Calculated properties

According to r2SCAN, Sc$_{3}$ZnO [Pm-3m] has an energy given off on taking up solid Mg of 0.00 eV per Mg atom and a mass that the first step takes up as Mg of 0.0 %. At the r2SCAN+rVV10 level, a film of Pt (110) (Fm-3m) on InSb (110) (F-43m) shows a shortest distance across of 2.53 Å and an interface dipole of 1.07 eV.